According to r2SCAN+rVV10, I-4 ZnGa2Te4(100) with a Pnnm FeSe2(101) overlayer has a work of separation per unit area of 0.42 J/m^2, a minimum atom–atom distance between film and substrate of 2.58 Å and a dipole potential step across the interface of 0.37 eV.

At the r2SCAN+rVV10 level, Nb(110)/Al-ended Ti2AlN(0001) (211 MAX type) (remark: this method failed its lab check) shows an interface separation energy of 3.81 J/m^2, a work of adhesion Wad (at most 2γ_metal) of 3.81 J/m^2 and a θc of 57 degrees.

According to r2SCAN+rVV10, F-43m ScPtSb(110) with a Fd-3m Bi2Sn2O7(110) overlayer has a work of separation per unit area of 1.41 J/m^2, a minimum atom–atom distance between film and substrate of 1.89 Å and a dipole potential step across the interface of -0.08 eV.

At the r2SCAN+rVV10 level, I-42d CuInSe2(110) on I-42d CuAlTe2(110), fit 3 shows a work of separation per unit interface area of 0.39 J/m^2, a d_min across the interface of 2.34 Å and a potential energy step across the interfacial dipole layer of 0.14 eV.

At the r2SCAN+rVV10 level, R-3m CaCN2(11-20) on P4mm BaTiO3(110) shows a work of separation per unit area of 1.29 J/m^2, a minimum atom–atom distance between film and substrate of 2.14 Å and a dipole potential step across the interface of -0.65 eV.

At the r2SCAN+rVV10 level, Fm-3m LaP(100) with an Im-3m Cs(100) overlayer (remark: this method failed a lab check: work of separation) shows a work of separation per unit area of 0.42 J/m^2.

At the r2SCAN+rVV10 level, I-42d CuAlTe2(110) with a Fm-3m PbS(110) overlayer shows a work of separation per unit area of 0.96 J/m^2, a minimum atom–atom distance between film and substrate of 2.23 Å and a dipole potential step across the interface of -0.86 eV.

At the r2SCAN+rVV10 level, R-3m RbLaS2(10-14) on P63/mmc BaAgSb(11-20) shows a work of separation per unit area of 0.57 J/m^2, a minimum atom–atom distance between film and substrate of 3.07 Å and a dipole potential step across the interface of -0.46 eV.

At the r2SCAN+rVV10 level, Pm-3m FeCo(110) with a Cmcm ZrSi(010) overlayer shows a work of separation per unit area of 3.86 J/m^2, a minimum atom–atom distance between film and substrate of 2.25 Å and a contact potential difference Φ(ZrSi) − Φ(FeCo) of -0.46 eV.

At the r2SCAN+rVV10 level, P4_2/n Hf3Ge(100) with a R32 Ni3S2(10-11) overlayer shows a work of separation per unit area of 3.74 J/m^2, a minimum atom–atom distance between film and substrate of 2.42 Å and a contact potential difference Φ(Ni3S2) − Φ(Hf3Ge) of 1.19 eV.

At the r2SCAN+rVV10 level, W(110)/Ti-ended Ti5Si3(0001) (Mn5Si3 type) shows an interface separation energy of 3.73 J/m^2, a work of adhesion Wad (at most 2γ_metal) of 3.73 J/m^2, a θc of 93 degrees and a film–substrate separation of 1.83 Å.

According to r2SCAN+rVV10, R-3m B6O(01-12) with a Pm-3m FeNi3(110) overlayer (remark: this method failed a lab check: work of separation) has a work of separation per unit area of 3.37 J/m^2.

According to r2SCAN+rVV10, Cu(111)/YPO4(100) (zircon type) (remark: this method failed a lab check: a work of adhesion's change between two substrates) has an interface separation energy of 0.74 J/m^2, a work of adhesion Wad (at most 2γ_metal) of 0.74 J/m^2 and a θc of 127 degrees.

At the r2SCAN+rVV10 level, I-42d CuInS2(110) with a F-43m BeTe(110) overlayer, coincidence cell 3 shows a work of separation per unit interface area of 0.26 J/m^2, a d_min across the interface of 2.07 Å and a potential energy step across the interfacial dipole layer of -0.26 eV.

At the r2SCAN+rVV10 level, F-43m GaSb(111)A with a R-3c Ti2O3(0001) overlayer (remark: this method failed a lab check: work of separation) shows a work of separation per unit area of 1.31 J/m^2.

According to r2SCAN+rVV10, Pbcn V2C(010) on F-43m BP(110) (remark: this method failed a lab check: work of separation) has a work of separation per unit area of 3.52 J/m^2.

At the r2SCAN+rVV10 level, P6_3/mmc MoS2(0001) with a P-62m Pd2Si(0001) overlayer (remark: this method failed a lab check: work of separation) shows a work of separation per unit area of 1.15 J/m^2.

According to r2SCAN+rVV10, Pm-3m ScPt3(100) on P21/c ZnAs2(100) (remark: this method failed a lab check: work of separation) has a work of separation per unit area of 2.48 J/m^2.

According to r2SCAN+rVV10, F-43m ZnTe(110) with a P6_3/mmc Tc(10-10) overlayer (remark: this method failed a lab check: work of separation) has a work of separation per unit area of 1.83 J/m^2.

At the r2SCAN+rVV10 level, W(110) on ZrO2(001) (tetragonal zirconia structure) (remark: this method failed a lab check: a work of adhesion's change between two substrates) shows an interface separation energy of 2.13 J/m^2, a work of adhesion Wad (at most 2γ_metal) of 2.13 J/m^2 and a θc of 117 degrees.

According to r2SCAN+rVV10, P-4m2 AlGaAs2(100) [zincblende (110)] with a R-3m BaTiF6(11-20) overlayer has a work of separation per unit area of 0.25 J/m^2, a minimum atom–atom distance between film and substrate of 1.83 Å and a dipole potential step across the interface of -0.69 eV.

At the r2SCAN+rVV10 level, Fd-3m Si(110) with a Pmc2_1 AlGaN2(100) [wurtzite (11-20)] overlayer shows a work of separation per unit area of 2.60 J/m^2, a minimum atom–atom distance between film and substrate of 1.79 Å and a dipole potential step across the interface of -0.65 eV.

At the r2SCAN+rVV10 level, P-6m2 MoP(10-10) with a P6/mmm ThIr5(10-10) overlayer shows a work of separation per unit area of 3.80 J/m^2, a minimum atom–atom distance between film and substrate of 2.25 Å and a contact potential difference Φ(ThIr5) − Φ(MoP) of -1.97 eV.

According to r2SCAN+rVV10, Cmc2_1 Si2N2O(110) with a Cmce KO(111) overlayer has a work of separation per unit area of 1.56 J/m^2, a minimum atom–atom distance between film and substrate of 1.68 Å and a dipole potential step across the interface of -3.65 eV.

At the r2SCAN+rVV10 level, P-31m BaSb2O6(11-20) with a Fm-3m Cu(111) overlayer (remark: this method failed a lab check: work of separation) shows a work of separation per unit area of 1.53 J/m^2.

According to r2SCAN+rVV10, Fm-3m PrH2(110) with a P6_3/mmc RhTe(10-10) overlayer has a work of separation per unit area of 2.10 J/m^2, a minimum atom–atom distance between film and substrate of 3.09 Å and a contact potential difference Φ(RhTe) − Φ(PrH2) of 2.95 eV.

According to r2SCAN+rVV10, R-3m Ba3As2O8(01-15) with an I4/mmm XeF2(110) overlayer has a work of separation per unit area of 0.35 J/m^2, a minimum atom–atom distance between film and substrate of 2.75 Å and a dipole potential step across the interface of -0.51 eV.

According to r2SCAN+rVV10, P-3m1 SrMg2Bi2(0001) with a Pbam Ti9Se2(010) overlayer (remark: this method failed a lab check: work of separation) has a work of separation per unit area of 1.21 J/m^2.

At the r2SCAN+rVV10 level, F-43m CdSe(110) with a Pnma PtSi(100) overlayer (remark: this method failed a lab check: work of separation) shows a work of separation per unit area of 1.44 J/m^2.

At the r2SCAN+rVV10 level, P6322 Ni3N(10-11) on I4/mcm Mo2B(101) shows a work of separation per unit area of 5.17 J/m^2, a minimum atom–atom distance between film and substrate of 1.89 Å and a contact potential difference Φ(Ni3N) − Φ(Mo2B) of 0.32 eV.

According to r2SCAN+rVV10, Sn(100)/OsB2(210) (ruthenium diboride type) has an interface separation energy of 1.72 J/m^2, a θc of 0 degrees and a film–substrate separation of 1.59 Å.

According to r2SCAN+rVV10, Fm-3m PbSe(100) with a R-3c AlF3(01-12) overlayer has a work of separation per unit area of 0.22 J/m^2, a minimum atom–atom distance between film and substrate of 2.87 Å and a dipole potential step across the interface of -0.19 eV.